At the SG4 level, the (110) surface of TiNb2Mo (Fm-3m) (6.8 Å film) shows an average DOS within approximately ±0.2 eV of the Fermi level of 1.490 states/eV per atom. At the r2SCAN level, the (11-20) facet of dichromium carbide (Cr2C) (No. 166) (film thickness 4.1 Å) shows an average DOS within approximately ±0.2 eV of the Fermi level of 1.181 states/eV per atom.